Simulation summary

Mn4LiNaS8 in #216 was studied in DFT (r2SCAN), where its total magnetic moment per atom equals 0.98 Bohr magnetons per atom.

Within EAM (force field), Al9Ta2Ti in #69 ((001) in-plane biaxial strain of +1.5%, no out-of-plane cell relaxation) is found to have a strain energy per atom of 4.016 meV/atom and a direction-averaged in-plane stress σip (positive for tension) of 2.416 GPa.